Crystal  Case  Functional  Remark  Franck-Condon photoionization energy for electron release from charge -1 [eV]
monoclinic hafnium dioxide  pair made of Hf-site W and an O-site vacancy, O site with 4 Hf ligands, mean bond length 2.20 Å, net spin moment 2 μB when the charge is 0 and 3 μB when it is -1, metastable geometry at charge -1  HISS  such values missed their lab check  1.51